First-principles data

Formula  Symmetry  System  Method  Remark  Result
Au4In2SnSb  I4/mmm  (100) surface, 8.4 Å film  r2SCAN  doubtful  DOS within ~0.2 eV of EF 0.357 states/eV per atom
Ca2MgO3  P-3m1  (11-20) facet, 9.7 Å thick layer  HSE06  -  electron affinity χ 1.16 eV
Ca3Mg4La  P4/mmm  (110) surface, 5.5 Å film  r²SCAN+SOC  doubtful: it includes the strain energy of another functional's geometry  specific surface energy 0.65 J/m²
Si4C3Ge  Amm2  Sb-on-Ge substitution, site fraction 1/4  PBEsol  -  substitution energy 1.85 eV